## OH-terminated m-HfO2(001) (7.6 bridging OH nm⁻²), surface O atom (bonded to 2 Hf, and to Mo of the adsorbate; 0.3 Å below the adsorbate-free surface's top heavy atom) beside intact adsorbed MoO2Cl2, surface coverage 0.95 nm⁻²
r²SCAN ΔSCF on r²SCAN+rVV10 geometries results
remark: its lab check passed, but had no case like this
O 1s BE (vs. E_vac of the adsorbate-free surface, one-point calibration to experiment): 535.98 eV
O 1s core-level shift with respect to the substrate line: 0.67 eV
initial-state contribution to the substrate-referenced oxygen 1s binding-energy shift: 0.70 eV
final-state contribution to the O 1s core-level shift relative to the substrate peak: -0.03 eV

## a-Al2O3 functionalized with OH at 7.2 groups/nm², surface O atom (bonded to Al, and to Si of the adsorbate; 0.1 Å below the adsorbate-free surface's top heavy atom) beside the adsorbed product of the step O-H* + SiH3(NiPr2) → O-SiH3* + HNiPr2, surface coverage 0.90 nm⁻²
PBEsol ΔSCF on r²SCAN+rVV10 geometries results
remark: its lab check passed, but had no case like this; one small patch, and a learned potential made the glass; the surface is metastable, as it has a lower form; the product may have lower forms
O 1s BE (vs. E_vac of the adsorbate-free surface, one-point calibration to experiment): 535.98 eV
O 1s core-level shift with respect to the substrate line: -0.06 eV

## α-cristobalite SiO2(101) with 4.9 OCH3 per nm², surface O atom (bonded to Si, and to In of the adsorbate; 1.2 Å below the adsorbate-free surface's top heavy atom) beside reacted InMe3 (split into C2H6In (on O) and C2H6 (with CH3 from the slab, with no bond to the surface)), coverage 0.61 per nm²
r²SCAN ΔSCF on r²SCAN+rVV10 geometries results
remark: its lab check passed, but had no case like this; other products may be lower
O 1s BE (vs. E_vac of the adsorbate-free surface, one-point calibration to experiment): 535.01 eV
O 1s core-level shift with respect to the substrate line: -1.84 eV
initial-state contribution to the substrate-referenced oxygen 1s binding-energy shift: -1.22 eV
final-state contribution to the O 1s core-level shift relative to the substrate peak: -0.62 eV

## Ge(100)-(2×1), with one H on each dimer atom, O atom (in C4H10AlO; bonded to C and Al) of the adsorbed product of the step Ge-H* + AlMe2(OiPr) → Ge-AlMe(OiPr)* + CH4, coverage 0.78 per nm²
r²SCAN ΔSCF on r²SCAN+rVV10 geometries results
remark: its lab check passed, but had no case like this; the product may have lower forms
O 1s BE (vs. E_vac of the adsorbate-free surface, one-point calibration to experiment): 535.79 eV